Computed values

We ran r2SCAN+U on cubic Cu6HfO8 (Fm-3m, cubic) and found that its volume per atom is 12.9 A^3/atom.
We ran r2SCAN+D4 on trigonal HgSe (P-3m1, trigonal) and found that its theoretical density is 8.23 g/cc, its E_hull (compound itself excluded from the hull) is 115 meV per atom and its density of states at the Fermi level is 0.03 per eV per atom. In the lab, HgSe (cubic, F-43m) shows a density of 8.21 g/cm³ (298 K).
When hexagonal FeGe(0001) is calculated with r²SCAN, the WF is 5.05 eV.
When cubic HoNiPb (F-43m, cubic) is calculated with r²SCAN, the theoretical density is 10.76 g/cc and the density of states at the Fermi level is 1.25 per eV per atom.
When rhombohedral BePtSe3 (R3m, rhombohedral) is calculated with r2SCAN+rVV10, the ΔHf is -0.60 eV per atom.
When Cu3MnGa2Se6 (Fdd2) is calculated with r²SCAN, the magnetic moment is 0.33 μB/atom.
When monoclinic Bi2SnS5 (P2_1/m, monoclinic) is calculated with r²SCAN, the calculated energy band gap is 1.38 eV.
When cubic MoPd15Be16 (Fm-3m, cubic) is calculated with PBEsol, the volume per atom is 11.0 A^3/atom.
When monoclinic Sr3LaWN5 (P2/c, monoclinic) is calculated with r²SCAN, the volume per atom is 18.0 A^3/atom.
When monoclinic Ba2La2NbAs5 (P2_1/m, monoclinic) is calculated with r²SCAN, the ΔHf is -1.18 eV per atom.
We ran r2SCAN+rVV10 on CdZnSn2Sb4 (I-4) and found that its theoretical density is 5.73 g/cc, its E_hull (compound itself excluded from the hull) is 5 meV per atom, its cohesive energy of the solid is 2.70 eV per atom and its density of states at the Fermi level is 0.00 per eV per atom.
When triclinic AlCO4 (P-1, triclinic) is calculated with r2SCAN+rVV10, the theoretical density is 2.23 g/cc, the E_hull (compound itself excluded from the hull) is 45 meV per atom and the cohesive energy of the solid is 5.86 eV per atom.
When rhombohedral HfMnZn2 (R-3m, rhombohedral) is calculated with r²SCAN, the magnetic moment is 0.57 μB/atom.
When trigonal AuCAs (P-3, trigonal) is calculated with r2SCAN+rVV10, the ΔHf is 0.09 eV per atom.
When ScIn2N3 (P63mc) is calculated with r²SCAN, the ΔHf is -0.69 eV per atom.
We ran r²SCAN on antiperovskite Sr3BiN and found that its volume per atom is 28.6 A^3/atom.
When Ba2CrRuO6 (P-6m2) is calculated with r²SCAN, the theoretical density is 6.51 g/cc, the E_hull (compound itself excluded from the hull) is 15 meV per atom and the cohesive energy of the solid is 5.49 eV per atom.
When orthorhombic B2As (Fddd, orthorhombic) is calculated with HSE06, the calculated energy band gap is 2.32 eV.
When monoclinic Be2B2O5 (C2, monoclinic) is calculated with r²SCAN, the theoretical density is 3.22 g/cc, the E_hull (compound itself excluded from the hull) is 112 meV per atom and the cohesive energy of the solid is 6.41 eV per atom.
We ran r2SCAN+rVV10 on Ga2SbAs3 (Cm) and found that its magnetic moment is 0.00 μB/atom.
We ran r²SCAN on rhombohedral W6Co6Si (R-3m, rhombohedral) and found that its K0 is 318 GPa.
When chalcopyrite ZnGeN2 is calculated with r²SCAN, the theoretical density is 6.09 g/cc and the cohesive energy of the solid is 4.06 eV per atom.
When τ-MnAl (P4/mmm, tetragonal) is calculated with r²SCAN, the K0 is 97 GPa.
When monoclinic La2PdS5 (P2_1/c, monoclinic) is calculated with r2SCAN+rVV10, the calculated lowest direct bandgap is 0.88 eV.